Task: estimate the PBEsol ΔSCF on r2SCAN+rVV10 geometries result for a surface Ru atom (bonded to 9 Ru, and to C of the adsorbate; 1.2 Å below the adsorbate-free surface's top heavy atom) beside intact adsorbed hexafluorobutadiene on (2×2)-O/Ru(0001) (0.25 ML, hcp hollow) (adsorbed at an areal density of 0.99/nm²) (remark: its lab check passed, but had no case like this; at best metastable, as a reacted form is lower; a bond of the surface opens).
Answer: binding energy Eb of the ruthenium 3d5/2 level with respect to the Fermi energy after calibration to one experimental line 279.62 eV and EB(Ru 3d5/2) − EB(substrate Ru 3d5/2) -0.38 eV